At the r²SCAN with HSE06 band edges level, the point defect V_Zn in spinel zinc indium sulfide (remark: further charges may be stable) shows a ZPL (h⁺ capture at q = +1) of 1.36 eV, a dFC (hole capture, initial charge state +1) of 0.75 eV, a ⟨ħω⟩ (h⁺ capture, initial q = +1) of 25 meV, a lower bound on the electron–phonon coupling strength (Huang–Rhys S) for hole capture at defect charge +1 of 30.6, a classical barrier height Eb for nonradiative h⁺ capture at q = +1 of 0.12 eV and a photoluminescence peak energy for radiative recombination of a valence-band hole with the defect in charge state +1 of 0.61 eV.

According to r²SCAN with HSE06 band edges, the point defect Co_Hf in orthorhombic perovskite strontium hafnate (Pnma) has an E_ZPL (electron capture, initial charge 0) of 4.05 eV, a relaxation energy for electron capture in charge state 0 of 0.71 eV, a mean phonon energy ħω for electron capture at q = 0 of 71 meV, a lower bound on the electron–phonon coupling strength (Huang–Rhys S) for electron capture at defect charge 0 of 9.9, a configuration-coordinate crossing-point barrier for electron capture by the 0 charge state of 3.94 eV and a PL peak position for radiative electron capture by the 0 charge state of 3.34 eV.